1. MoInO$_4$ (space group P2$_1$/c): DFT-PBEsol DOS near E$_F$ (about ±0.4 eV) 0.414 states/eV per atom, spin polarization near the Fermi level 19.14 %, maximum local spin moment 0.358 Bohr magnetons
2. RbScTe$_2$(11$\bar{2}$0) slab (space group R$\bar{3}$m), slab thickness = 10.6 Å: HISS CBM depth below vacuum 2.6 eV
3. ordered Cd$_{0.75}$Zn$_{0.25}$S (space group Amm2), neutral Cd vacancy (VCd) (site 1 of 2), 32-atom host supercell: DD-RSH-CAM (remark: doubtful: the run may have ended in a false, metastable or unconverged electronic or spin state) calculated widest gap in the density of states around E$_F$ 1.753 eV, calculated occupied-unoccupied gap 0.000 eV
4. Zr$_4$AuGaN$_2$(11$\bar{2}$0) slab (space group P$\bar{6}$m2), slab thickness = 4.9 Å: DFT-r2SCAN surface formation energy 1.7 J/m^2
5. Nb$_2$RhCo(110) slab (space group P4/mmm), slab thickness = 7.9 Å: DFT (LDA) calculated bandgap 0.0 eV
6. Ti4MoC4 (space group I4/m), (100) surface, 6.8 Å film: DFT-PBEsol WF 3.9 eV
7. NbW$_2$AlN$_4$ (space group P3m1): DFT-r2SCAN lattice parameter a 3.017 angstrom, c 11.90 angstrom, density ρ 9.618 g/cm3, average distance from each atom to its closest neighbor 1.926 angstrom, minimum nearest-neighbour distance 1.834 angstrom
8. K2NaZnF6 (space group I4/m), Sr substituting for K, 1 in 6: DFT (LDA) (remark: doubtful: it includes the strain energy of another functional's geometry) substitution energy -6.2 eV
9. BaMg$_2$Ag$_4$ (space group I4/mmm), neutral interstitial H (H$_\text{i}$), 28-atom supercell, elemental reference states: DFT-PBEsol E$_f$ 0.1 eV
10. vanadium platinum selenide VPtSe4 (space group C2/m, monoclinic): BEEF-vdW net magnetization 0.2 μB per atom
11. CdZn$_3$SnO$_6$ (space group R3m), neutral Cd-on-Zn antisite (CdZn) (site 3 of 3), 33-atom host supercell: DFT-r2SCAN average outward movement of the atoms coordinating the defect site 0.219 angstrom, max. displacement of host atoms 0.601 angstrom
12. HgZnSeTe(11$\bar{2}$0) slab (space group P3m1), slab thickness = 10.7 Å: DFT-HSE06 CBM depth below vacuum 4.1 eV
13. Hg$_5$S$_2$Se$_2$Te(100) slab (space group I$\bar{4}$m2), slab thickness = 6.5 Å: DFT-r2SCAN CBM depth below vacuum 4.6 eV
14. Ti4CSb2, (001) film, about 14 Å thick (on the ordered crystal's own axes): DFT-HSE06 WF 3.7 eV
15. Ti$_3$Ir$_2$Ge$_3$(10$\bar{1}$0) slab (space group P$\bar{6}$2m), slab thickness = 18.3 Å: DFT-r2SCAN surface formation energy 2.1 J/m^2
16. La$_3$BiSe$_2$ (space group P$\bar{3}$m1), S on the Se site (SSe), 1 in every 8 substituted: DFT-PBEsol DOS near E$_F$ (about ±0.4 eV) 0.499 states/eV per atom
17. In2MnHfTiS6 (space group C2): DFT-r2SCAN (remark: doubtful: the gap is so narrow that the bands may be inverted) directional harmonic mean hole mass ⟨1/m$_h$*⟩⁻¹ 0.318 m₀
18. RbAlPH (space group P6$_3$mc): DFT-PBEsol Voigt–Reuss–Hill shear modulus 26.03 GPa, VRH-averaged elastic modulus E 64.37 GPa, C11 88.00 GPa, C12 33.93 GPa, C13 19.82 GPa
19. Ti2CuSn (space group P4/mmm), Pd substituting for Cu, 1 in 8: MACE-MPA-0 (machine-learned potential) substitution energy -0.9 eV
20. InGaTe$_3$ (space group P1), neutral Te vacancy (VTe) (next to 2 Ga and 1 In), 30-atom supercell, elemental reference states: mBEEF (remark: doubtful: it includes the strain energy of another functional's geometry) E$_f$ 2.2 eV
21. Sc$_4$SiTe$_3$ (space group I4/mmm), Se on the Te site (SeTe) (site 1 of 2), 1 in every 15 substituted: DFT-r2SCAN DOS near E$_F$ (about ±0.4 eV) 0.453 states/eV per atom
22. Fe$_5$Ni$_7$(100) slab (space group C2/m), slab thickness = 10.5 Å: DFT-HSE06 (remark: doubtful: the cells may be in different spin or electronic states, so their differences needn't come from the stated change) DOS near E$_F$ (about ±0.2 eV) 0.196 states/eV per atom, spin polarization near the Fermi level -4.59 %, maximum local spin moment 3.467 Bohr magnetons
23. SrCaPb (space group Pnma), In on the Pb site (InPb), 1 in every 8 substituted: DFT (LDA) (remark: doubtful: it includes the strain energy of another functional's geometry) substitution energy 1.1 eV
24. Ti2TaW2N5 (space group P3m1), S substituting for N (next to 3 Ta and 3 Ti), 1 in 20: DFT-PBEsol substitution energy 2.2 eV
25. Pd5Al2 (space group P-1), neutral Pd-on-Al antisite, 28-atom cell, Al-rich: DFT-HSE06 (remark: doubtful: it includes the strain energy of another functional's geometry) E$_f$ 3.6 eV
26. Mg2TiO4 (space group P4122), Mn substituting for Ti, 1 in 4: DFT-HSE06 calculated widest gap in the density of states around E$_F$ 4.220 eV, calculated occupied-unoccupied gap 4.220 eV, total spin moment m$_s$ of the cell 3 Bohr magnetons, maximum local spin moment 2.986 Bohr magnetons
27. Fe2Ni5 (space group C2/c): DFT-r2SCAN DOS near E$_F$ (about ±0.4 eV) 0.832 states/eV per atom, spin polarization near the Fermi level -66.94 %, maximum local spin moment 3.107 Bohr magnetons
28. HfTi$_5$Ga$_6$(001) slab (space group Immm), slab thickness = 17.9 Å: SevenNet-0 (machine-learned potential) surface formation energy 1.6 J/m^2
29. Cu$_2$HgSiSTe$_3$ (space group Cm): SOGGA calculated occupied-unoccupied gap 0.000 eV
30. Mg4YAu5 (space group P4/mmm), Cd substituting for Mg (next to 8 Au and 6 Mg), 1 in 16: DFT-PBEsol substitution energy 0.7 eV
31. Zr$_3$CAs(110) slab (space group Cmcm), slab thickness = 6.6 Å: DFT-PBEsol WF 3.3 eV
32. IrRh$_3$(110) slab (space group Pmmm), slab thickness = 4.4 Å: DFT (LDA) WF 5.5 eV